Simulation summary

* PbF2 (111) covered by Ru (0001): r2SCAN+rVV10 with HSE06 band edges electron barrier 2.43 eV
* Cmcm SrSn(010) on C2/c Bi2Se3O10(11-1): r2SCAN+rVV10 with HSE06 band edges (remark: this method failed a lab check: a barrier's change between two metals on one substrate) electron barrier 0.285 eV, hole barrier 4.41 eV
* LiTaO3 (10−10) covered by Cu (111): r2SCAN+rVV10 with HSE06 band edges electron barrier 1.45 eV
* Au (111)/Ba2TiO4 (10-1) interface: r2SCAN+rVV10 with HSE06 band edges (remark: this method failed a lab check: a barrier's change between two metals on one substrate) electron barrier 3.13 eV, hole barrier 2.64 eV
* MoP (10-11)/CrN (100) interface: r2SCAN+rVV10 with HSE06 band edges (remark: this method failed a lab check: a barrier's change between two metals on one substrate) electron barrier 0.436 eV, hole barrier 1.18 eV
* Fm-3m Au(100) on P4/nmm LaOF(001): r2SCAN+rVV10 with HSE06 band edges (remark: this method failed a lab check: a barrier's change between two metals on one substrate) electron barrier 4.19 eV, hole barrier 2.20 eV
* Mg (0001)/CaIn2P2 (10-10) interface, fit 2: r2SCAN+rVV10 with HSE06 band edges (remark: this method failed a lab check: a barrier's change between two metals on one substrate) electron barrier 1.41 eV, hole barrier -0.273 eV
* Y2SiO5 (001) covered by W (110): r2SCAN+rVV10 with HSE06 band edges electron barrier 2.98 eV